Computed values

HISS run on B₂Ni₅Zr (Immm, orthorhombic) finished: DOS within ~0.2 eV of EF = 0.253 states/eV per atom
r2SCAN+D3(BJ) run on ReS₃SeW (Cm, monoclinic), free-standing 2D crystal, 1 ML finished: DOS within ~0.2 eV of EF = 0.504 states/eV per atom
rVV10 run on Pd(0001) surface (R3̄m, rhombohedral), 13.6-Å-thick slab finished: DOS within ~0.2 eV of EF = 2.310 states/eV per atom
r2SCAN+SOC run on Sr3RhN3 (P63/m), (0001) surface, 5.3 Å film finished: DOS within ~0.2 eV of EF = 1.175 states/eV per atom
HSE06 hybrid DFT run on FeGaV₂(110) surface (Ama2, orthorhombic), 3.7-Å-thick slab finished: DOS within ~0.2 eV of EF = 0.430 states/eV per atom
SG4 run on Ag₃Al₃Cu(110) surface (I4mm, tetragonal), 10.5-Å-thick slab finished: DOS within ~0.2 eV of EF = 0.272 states/eV per atom
DFT (PBEsol) run on HfSbTi₂ (Cmcm, orthorhombic) finished: DOS within ~0.2 eV of EF = 0.746 states/eV per atom, shear modulus (VRH average) = 44.35 GPa, modulus of elasticity (Hill average) = 119.1 GPa, isotropic Poisson ratio (VRH) = 0.343, polycrystalline longitudinal sound velocity = 4.622 km/s, polycrystalline transverse sound velocity = 2.262 km/s
r2SCAN meta-GGA run on Au₄PdSc, (010) thin film, slab thickness of about 9 Å, indexed in the ordered cell, Au atoms nearest the surface replaced with Ag finished: DOS within ~0.2 eV of EF = 0.487 states/eV per atom
DFT-LDA run on Hf₄PdRh (Cmmm, orthorhombic) finished: DOS within ~0.2 eV of EF = 0.639 states/eV per atom
mBEEF run on CsCl-type LaTl(110) surface (Pm3̄m, cubic), 13.9-Å-thick slab finished: DOS within ~0.2 eV of EF = 0.907 states/eV per atom
HSE06 hybrid DFT run on N₄RuTiZr₂(100) surface (P2₁/m, monoclinic), 10.2-Å-thick slab finished: DOS within ~0.2 eV of EF = 0.200 states/eV per atom
HSEsol run on Co4GaSe8 (F-43m), (001) surface, 5.0 Å film finished: DOS within ~0.2 eV of EF = 0.386 states/eV per atom